DFT results

r²SCAN+rVV10 run on KMn₂AuAs₂ (space group No. 107) finished: ρ = 5.74 g/cc, energy relative to the most stable decomposition products = 32 meV per atom, cohesive energy = 3.46 eV/atom
r2SCAN run on MgPd₂Tl (space group No. 225) finished: ρ = 10.67 g/cc, energy relative to the most stable decomposition products = 26 meV per atom, cohesive energy = 3.45 eV/atom, total density of states (TDOS) at EF = 0.36 per eV per atom
r2SCAN run on ScWTcOs (space group No. 129) finished: ρ = 13.55 g/cc, energy relative to the most stable decomposition products = 32 meV per atom, cohesive energy = 6.89 eV/atom, total density of states (TDOS) at EF = 0.24 per eV per atom
r²SCAN+rVV10 run on Cs₂AgPdI₅ (space group No. 25) finished: ρ = 5.04 g/cc, energy relative to the most stable decomposition products = 20 meV per atom, cohesive energy = 2.76 eV/atom
r2SCAN run on LaTaF₈ (space group No. 81) finished: ρ = 6.39 g/cc, cohesive energy = 5.77 eV/atom
r²SCAN+rVV10 run on YIn2Te (space group P4/mmm) finished: ρ = 6.56 g/cc, energy relative to the most stable decomposition products = 153 meV per atom, cohesive energy = 3.77 eV/atom, total density of states (TDOS) at EF = 0.39 per eV per atom
PBEsol run on AcCuBi₂ (space group No. 129) finished: ρ = 10.68 g/cc, total density of states (TDOS) at EF = 0.31 per eV per atom
r2SCAN run on TiRuTe (space group No. 216) finished: ρ = 8.08 g/cc, energy relative to the most stable decomposition products = 41 meV per atom, cohesive energy = 5.10 eV/atom
r²SCAN+rVV10 run on RbBiCl₂F₂ (space group No. 63) finished: ρ = 4.92 g/cc, cohesive energy = 3.53 eV/atom
r²SCAN+rVV10 run on K₂PbGeH₆ (space group No. 6) finished: ρ = 3.42 g/cc, energy relative to the most stable decomposition products = 49 meV per atom, cohesive energy = 2.42 eV/atom
r2SCAN run on SrAl₄ (space group No. 139) finished: ρ = 2.92 g/cc, energy relative to the most stable decomposition products = -68 meV per atom, cohesive energy = 3.49 eV/atom, total density of states (TDOS) at EF = 0.25 per eV per atom; vs experiment: density = 2.948 g/cm³ (X-ray density)
r2SCAN run on Sc₂BeBS (space group No. 187) finished: ρ = 3.33 g/cc, energy relative to the most stable decomposition products = 62 meV per atom, cohesive energy = 5.33 eV/atom, total density of states (TDOS) at EF = 0.46 per eV per atom
r2SCAN run on LuCuB₄ (space group No. 65) finished: ρ = 8.15 g/cc, cohesive energy = 5.91 eV/atom, total density of states (TDOS) at EF = 0.368 per eV per atom
r2SCAN run on KAl(SO4)2 (space group P-3) finished: ρ = 2.78 g/cc, energy relative to the most stable decomposition products = -34 meV per atom, cohesive energy = 4.82 eV/atom; vs experiment: KAl(SO4)2 (P321): density = 2.75 g/cm³
r2SCAN run on antiperovskite Sc₃AlN finished: ρ = 3.42 g/cc, cohesive energy = 5.29 eV/atom, total density of states (TDOS) at EF = 0.48 per eV per atom
r²SCAN+rVV10 run on ThWN₃ (space group No. 221) finished: ρ = 12.20 g/cc, energy relative to the most stable decomposition products = 84 meV per atom, cohesive energy = 7.12 eV/atom, total density of states (TDOS) at EF = 0.214 per eV per atom
r²SCAN+rVV10 run on TlNdTe2 (space group R-3m) finished: ρ = 6.95 g/cc, energy relative to the most stable decomposition products = -31 meV per atom; vs experiment: density = 6.9 g/cm³ (α-NaFeO2 type, X-ray density)
r2SCAN run on RbFeCoH6 (space group P3m1), no spin finished: ρ = 2.63 g/cc, cohesive energy = 2.60 eV/atom
r2SCAN run on ZrZnAl2 (space group I4/mmm) finished: ρ = 5.10 g/cc, energy relative to the most stable decomposition products = 96 meV per atom, cohesive energy = 4.01 eV/atom, total density of states (TDOS) at EF = 0.32 per eV per atom
r2SCAN run on NbWB₂ (space group No. 38) finished: ρ = 11.44 g/cc, energy relative to the most stable decomposition products = -11 meV per atom, cohesive energy = 7.33 eV/atom, total density of states (TDOS) at EF = 0.36 per eV per atom
r2SCAN run on double perovskite Sr₂ZnTeO₆ (space group No. 87) finished: ρ = 6.14 g/cc, energy relative to the most stable decomposition products = 6 meV per atom, cohesive energy = 4.67 eV/atom
r2SCAN run on KBiO₂ (space group No. 15) finished: ρ = 6.09 g/cc, energy relative to the most stable decomposition products = -42 meV per atom, cohesive energy = 3.70 eV/atom
r2SCAN run on Ti2MoSn (space group Cmcm) finished: ρ = 7.49 g/cc, total density of states (TDOS) at EF = 0.345 per eV per atom
rev-vdW-DF2 run on KCuO (space group No. 63) finished: ρ = 3.07 g/cc, energy relative to the most stable decomposition products = 25 meV per atom; vs experiment: KCuO (KAgO type, I-4m2): density = 3.27 g/cm³ (directly measured density)
r²SCAN+D4 run on TiBr₂F₂ (space group No. 139) finished: ρ = 3.56 g/cc, energy relative to the most stable decomposition products = 24 meV per atom
r2SCAN run on Sc₂HfAs₂Te (space group No. 194) finished: ρ = 7.00 g/cc, cohesive energy = 5.16 eV/atom, total density of states (TDOS) at EF = 0.28 per eV per atom
r²SCAN+rVV10 run on Nb2BN (space group Cmcm) finished: ρ = 7.95 g/cc, energy relative to the most stable decomposition products = 29 meV per atom, cohesive energy = 7.24 eV/atom, total density of states (TDOS) at EF = 0.25 per eV per atom; vs experiment: density = 7.85 g/cm³ (orthorhombic, powder, X-ray density, nitrogen-deficient Nb2BN(1-x), X-ray diffraction)
r2SCAN run on D019 Fe₃Ge finished: ρ = 8.13 g/cc, energy relative to the most stable decomposition products = 37 meV per atom, cohesive energy = 4.51 eV/atom, total density of states (TDOS) at EF = 0.53 per eV per atom
r2SCAN run on pyrite-type RhSe₂ finished: ρ = 7.83 g/cc, energy relative to the most stable decomposition products = 62 meV per atom, cohesive energy = 3.95 eV/atom, total density of states (TDOS) at EF = 0.74 per eV per atom; vs experiment: density = 8.012 g/cm³ (pyrite, powder, X-ray density)
r2SCAN run on HoPd₂Pb (space group No. 194) finished: ρ = 11.75 g/cc, energy relative to the most stable decomposition products = 25 meV per atom, total density of states (TDOS) at EF = 0.48 per eV per atom
r²SCAN+rVV10 run on Mo₃Te₂S₄ (space group No. 63) finished: ρ = 5.95 g/cc, cohesive energy = 4.68 eV/atom
r²SCAN+rVV10 run on antifluorite Rb₂Te (space group No. 225) finished: ρ = 3.26 g/cc, energy relative to the most stable decomposition products = 8 meV per atom, cohesive energy = 2.58 eV/atom; vs experiment: Rb2Te (phase not stated): density = 3.62 g/cm³ (pycnometric)